Calculations on a F interstitial defect in ZnMgO2 [No. 26] (alloy with an ordered atomic arrangement) with DFT-r2SCAN yield a shortest F–Zn separation, defect charge 0 of 2.03 Å.